First-principles data

InLiSe [C2/m] was studied in DFT-PBE (remark: doubtful: it includes the strain energy of another functional's geometry), where its E$_{form}$ equals -0.53 eV/atom.

Within SevenNet-l3i5 (machine-learned potential), In$_2$AsSb [P3m1] (+1% biaxial strain parallel to (0001)) is found to have an E$_{strain}$ of 1.451 meV per atom and a mean in-plane stress σ$_∥$ (positive = tensile) of 0.704 GPa.

LiIn$_2$Sn [Fm$\bar{3}$m] was studied in DFT-PBEsol, where its V/N equals 24.1 Å^3/atom.

Al$_2$O$_3$ [R$\bar{3}$] (-1.5% biaxial strain parallel to (0001)) was studied in DFT-PBE, where its conduction-band effective mass equals 0.39 m_0.

LiTiIr$_2$ [Fm$\bar{3}$m] was studied in DFT-PBE (remark: doubtful: it includes the strain energy of another functional's geometry), where its E$_{form}$ equals -0.66 eV/atom.

Within MACE-MPA-0 (machine-learned potential), NaSn$_3$ [Pm$\bar{3}$m] (+1.2% [001] uniaxial strain) (remark: without LO-TO splitting) is found to have a highest optical phonon frequency at Γ of 151 cm-1.

Within rev-vdW-DF2, Mo$_4$SSe$_7$ [Pm] (+0.75% biaxial strain parallel to (001)) is found to have a length of lattice vector a of 5.731 Å, a lattice parameter b of 3.310 Å, a c of 12.91 Å, a crystallographic density D$_x$ of 6.569 g cm⁻³, a mean nearest-neighbour distance of 2.512 Å and a d$_{min}$(Se–first shell) of 2.539 Å.

CuAlTe2 [P3m1] (-1% biaxial strain in the (0001) plane) was studied in DFT (LDA), where its E$_{strain}$ equals 2.064 meV per atom and its mean in-plane stress σ$_∥$ (positive = tensile) equals -1.236 GPa.

Fe4PtNi3 [P4/mmm] (+4.5% shear strain between [001] and [110]) was studied in DFT-PBEsol, where its DOS within ~0.2 eV of E$_F$ equals 0.661 states/eV per atom, its spin polarisation of the electronic states near the Fermi level equals -34.86 %, its highest spin magnetic moment among all atomic sites equals 2.631 μB, its E$_{strain}$ equals 9.824 meV per atom and its shear stress τ equals 6.086 GPa.

CuTe2I [P21/c] (+4.5% shear strain between [001] and [010]) was studied in r2SCAN+D3(BJ) (remark: doubtful), where its conduction-band effective mass equals 0.76 m_0.

Within DFT-PBE, Ta$_2$TiC$_3$ [C2/m] (-1.5% [100] uniaxial strain) is found to have a calculated band gap of 0.00 eV.

Within DFT-PBEsol, NbW3 [Pm-3m] is found to have a V/N of 16.5 Å^3/atom.

Within LDA (VWN), PbGe [P6$_3$mc] (-0.75% biaxial strain parallel to (11$\bar{2}$0)) is found to have a DOS within ~0.2 eV of E$_F$ of 0.182 states/eV per atom and an average v$_F$ of 4.863 10⁵ m/s.

As measured, TaSi2 (P6222) has a band gap of 0 eV (a metal, no gap). Within DFT-PBEsol, C40 TaSi$_2$ [P6$_2$22] is found to have a calculated band gap of 0.00 eV.

ordered Ba0.5Sr0.5HfO3 [R3m] was studied in MACE-MPA-0+D3(BJ) (machine-learned potential) (remark: doubtful; without LO-TO splitting), where its highest optical phonon frequency at Γ equals 815 cm-1.

Within PBE+D4, Al$_2$TeSe [R3m] is found to have a bulk modulus of 29 GPa.